First-principles data

Within ωB97X-D3(BJ), gaseous W(CF3)Cl5 (name: pentachloro(trifluoromethyl)tungsten) is found to have a Hirshfeld charge on the W atom of 0.53 e, a Hirshfeld charge on the trifluoromethyl ligand of -0.14 e, a least positive Hirshfeld charge on one Cl atom of -0.14 e and a most positive Hirshfeld charge on one Cl atom of -0.04 e.

The reaction Si-N + H2O → Si-OH + H-N of one molecule with one Si-N bond in Si52N56H16 model of Si-rich a-SiN:H with 13% hydrogen content (N bound to 3 Si is displaced from Si with 1 H and 3 N ligands, at a single representative 1.75 Å bond forming Si–N–Si angles of 108° and 125°) was studied in r2SCAN on r2SCAN+rVV10 geometries (remark: barely checked against measurements; the glass is a bond-switching model; probably about 0.2 eV too low, to judge by coupled cluster on molecules; the attacked bond doesn't fully break), where its transition-state energy (relative to the free gas and the empty glass) equals 1.49 eV.

Within PBE0-D3(BJ), the gas-phase reaction ZnHPh → Zn + C6H6 is found to have a magnitude of the transition state's imaginary frequency of 420 cm-1, a Zn-H distance in the transition state (breaking bond) of 1.563 Å, a Zn-C distance in the transition state (breaking bond) of 2.292 Å and a C-H distance in the transition state (forming bond) of 2.540 Å.

The band of the O-H stretch of OH bonded to Al (3 modes per cell) on amorphous Al2O3 surface with 7.2 OH groups per nm² (cell area 1.1 nm²) was studied in r2SCAN+rVV10 (remark: such values missed their lab check in r2SCAN+rVV10; one small patch, and a learned potential made the glass), where its harmonic wavenumber (intensity-weighted mean) equals 3870 cm-1, its anharmonic wavenumber (Morse estimate) equals 3685 cm-1 and its harmonic wavenumber with D in place of H equals 2818 cm-1.

A Zn atom (bonded to 5 O; 3.97 Å from the defect) at interstitial H (charge -1; as a hydroxyl; nearest metals Ga at 2.5 Å, Ga at 2.6 Å, Ga at 2.6 Å, Ga at 2.6 Å and In at 2.6 Å) in amorphous In-Ga-Zn oxide (In:Ga:Zn = 1:2:1) was studied in r2SCAN (remark: not checked against measurements; a learned potential made the glass; metals trap two of the electrons, and in HSE06 such forms are almost never as stable as charge +1; without the cell's charged background, about 0.2 eV higher per unit of positive charge; with the core hole its sign may differ), where its initial-state Zn 1s binding-energy shift (relative to its element's mean in the defect-free film) equals -0.42 eV and its initial-state Zn 1s binding-energy shift (relative to the same atom without the defect) equals -0.17 eV.

Within r2SCAN, a native Al interstitial (Al_i) in Ni5Al3 (Cmmm, orthorhombic) (axes labelled so that a is shorter than b) (remark: not checked against measurements; its lowest form is Al on Ni's site plus Ni interstitial) is found to have an effective formation energy (stoichiometric crystal at 300 °C) of 4.07 eV and a binding energy (positive if they attract) (Al on Ni's site and Ni interstitial) of 0.15 eV.

NEt3 adsorbed on α-cristobalite SiO2(101) with 4.9 single silanols per nm² (adsorbed as the whole molecule, 0.61 per square nanometre) was studied in r2SCAN+rVV10 (remark: this method missed its lab check), where its adsorption energy (negative if bound) equals -1.03 eV.

An F atom (bonded to Si of the surface; one of 2 alike) of reacted NF3 (split into FN (on Si) and 2 × F (on Si)) on 2×1-reconstructed Si(100) slab with both atoms of every dimer singly H-terminated (adsorption density 0.85 nm⁻²) was studied in HSE06 ΔSCF on r2SCAN+rVV10 geometries (remark: not checked against measurements; other products may be lower), where its core-level F 1s binding-energy shift (relative to F bonded to N in gaseous NF3) equals -3.98 eV.

Within LAK, Ni2Ge (Pnma) (r2SCAN structure, axes b < a < c) is found to have a ballistic conductance per area (across the (111) plane) of 0.622 ×10¹⁵ S/m².

Within r2SCAN+rVV10, ruthenium cluster (n = 2) on a bare TiN(111) substrate with an titanium-terminated surface (lowest-energy structure found, unreacted with the surface) (remark: this method missed its lab check; the slab's magnetism may be an artefact) is found to have an energy per atom relative to the bulk metal of 0.33 eV and a binding energy per atom against free atoms (positive if bound) of 6.34 eV.

Within r2SCAN-D4//ωB97X-D3(BJ), gas-phase TaCl2(OH) fragmentation yielding TaCl2 and OH (remark: not checked against measurements; a ground state's spin is unsure) is found to have a bond dissociation energy at 0 K of 5.38 eV.

antipolar orthorhombic (Pbca) ZrO2 with Ge on 12.5% of the cation sites (stress-free, one quasi-random Zr28Ge4O64 cell) was studied in r2SCAN+rVV10 (remark: not checked against measurements), where its shortest edge of the pseudocubic cell equals 5.020 Å, its middle edge of the pseudocubic cell equals 5.072 Å and its longest edge of the pseudocubic cell equals 5.212 Å.